According to r2SCAN, B₂Fe₂Pt(111) (Cmmm) has a work function of 5.07 eV.

At the r²SCAN+rVV10 level, Se₂Ta₃(001) (I4/mmm) shows a work function of 3.78 eV.

At the r2SCAN level, AlOsRu₆Ti₆(010) (C2/m) shows a work function of 4.59 eV.

According to r2SCAN, Pd₅Sr(11-20) (P6/mmm) has a work function of 4.04 eV.

According to r2SCAN, CoGa₂Ru(210) (Fm-3m) has a work function of 4.48 eV.

At the r²SCAN+rVV10 level, In₄SeTe₃(10-1) (P2/c) shows a work function of 4.43 eV.

According to r2SCAN, RuTm₃(021) (Pnma) has a work function of 3.02 eV.

According to r2SCAN, As₄Hf₅(100) (I4/m) has a work function of 3.68 eV.

According to PBEsol, Mg₂Pt₃Ti₂(001) (I4/mmm) has a work function of 2.81 eV.

At the r²SCAN+rVV10 level, C₃In₂Nb₄(0001) (P-3m1) shows a work function of 4.18 eV.

At the r²SCAN+rVV10 level, Ag₂SeTe₂(110) (R-3m) shows a work function of 5.30 eV.

At the r2SCAN level, the (010) surface of Zr2IrAu3 (Amm2) shows a work function of 4.46 eV.